DFT results

| Compound | Symmetry | Case | Theory | Result |
|---|---|---|---|---|
| A15 SnNb₃ | - | +1% (001) biaxial strain | PET-OMAD-S (machine-learned potential) | strain energy 2.838 meV/atom; mean in-plane normal stress in the tension-positive convention 2.453 GPa |
| Al₂BP₃ | P3m1 | -1.6% (0001) biaxial strain | PBEsol | strain energy 5.637 meV/atom; mean in-plane normal stress in the tension-positive convention -3.299 GPa |
| hexagonal close-packed Y | - | +0.5% (0001) biaxial strain | MEAM (force field) | strain energy 0.436 meV/atom; mean in-plane normal stress in the tension-positive convention 0.420 GPa |
| IrO₂ | P4₂/mnm | -1.2% (001) biaxial strain | MACE-MPA-0 (machine-learned potential) | strain energy 4.009 meV/atom; mean in-plane normal stress in the tension-positive convention -4.939 GPa |
| zinc blende InP | - | -1.5% (111) biaxial strain | PBE | strain energy 5.511 meV/atom; mean in-plane normal stress in the tension-positive convention -2.068 GPa |
| L11 CuPt | R3̄m | +3% (0001) biaxial strain | PET-MAD-S 1.6 (machine-learned potential) | strain energy 23.68 meV/atom; mean in-plane normal stress in the tension-positive convention 8.920 GPa |
| rock salt TiN | - | +0.5% (110) biaxial strain | GFN1-xTB (tight binding) | strain energy 0.736 meV/atom; mean in-plane normal stress in the tension-positive convention 1.940 GPa |
| InGaN2 | P-4m2 | -2% biaxial strain in the (110) plane | SevenNet-l3i5+D3(BJ) (machine-learned potential) | strain energy 5.856 meV/atom; mean in-plane normal stress in the tension-positive convention -3.539 GPa |
| alpha-alane (AlH₃) | - | +2% (101̄0) biaxial strain | r2SCAN | strain energy 2.376 meV/atom; mean in-plane normal stress in the tension-positive convention 2.392 GPa |
| zinc blende GaAs | - | uniaxially strained by -1.5% along [110], zero transverse strain | GFN1-xTB (tight binding) | strain energy 1.761 meV/atom; uniaxial stress σ (positive in tension) -1.558 GPa |
| rock salt SrTe | - | -2% uniaxial deformation along [001] | PW91 | strain energy 3.911 meV/atom; uniaxial stress σ (positive in tension) -1.662 GPa |
| cooperite (PtS) | - | -1.5% uniaxial deformation along [001] | LDA | strain energy 2.574 meV/atom; uniaxial stress σ (positive in tension) -2.996 GPa |
| white tin (Sn) | - | -0.8% (001) biaxial strain | PET-OMAD-S (machine-learned potential) | strain energy 1.209 meV/atom; mean in-plane normal stress in the tension-positive convention -0.938 GPa |
| O3-RhNaO₂ | - | +3% (0001) biaxial strain | PBE | strain energy 16.98 meV/atom; mean in-plane normal stress in the tension-positive convention 8.173 GPa |
| rock salt ZrC | - | +1.5% (001) biaxial strain | r2SCAN | strain energy 9.237 meV/atom; mean in-plane normal stress in the tension-positive convention 7.284 GPa |
| TiSiC₂ | P3m1 | +2% uniaxial deformation along [11̄00] | PBE | strain energy 3.593 meV/atom; uniaxial stress σ (positive in tension) 4.822 GPa |